Computed values

The band of the Si-O stretch of OH bonded to Hf and Si (one mode per cell) at the reacting site after the step O-HfCl2(OH)* + H2O → O-HfCl(OH)2* + HCl (earlier: HfCl4 binds at O-H and loses Cl as HCl, then H2O replaces the grafted group's Cl with OH, releasing HCl) on α-cristobalite SiO2(101) with 4.9 single silanols per nm² (1.6 nm² cell) was studied in r²SCAN+rVV10 (remark: such values missed their lab check in r2SCAN+rVV10; the product may have lower forms), where its ω_harm equals 839 cm^-1.